Calculated properties

At the DFT-r2SCAN level, Co4 Nb2 P3 (space group P-62m) shows a ρ_calc of 7.87 g cm⁻³, a decomposition energy ΔEd (compound minus competing phases) of 4 meV atom⁻¹, an E_coh of 5.40 eV per atom and a DOS at EF of 0.34 per eV per atom.
According to r²SCAN+rVV10, In3 Rb1 S5 (space group P2/m) has a ρ_calc of 4.44 g cm⁻³, a decomposition energy ΔEd (compound minus competing phases) of -7 meV atom⁻¹ and an E_coh of 3.66 eV per atom.
At the DFT-r2SCAN level, Ge1 Mo3 (space group P42/nbc) shows a ρ_calc of 9.69 g cm⁻³, a decomposition energy ΔEd (compound minus competing phases) of 165 meV atom⁻¹, an E_coh of 5.18 eV per atom and a DOS at EF of 0.60 per eV per atom. When Ge1 Mo3 (cubic, Pm-3n) is measured, the density is 9.7 g/cm³.
According to DFT-HSE06, Ba2 Nd1 O11 V3 (space group P21/c) has a ρ_calc of 4.70 g cm⁻³ and a decomposition energy ΔEd (compound minus competing phases) of 11 meV atom⁻¹.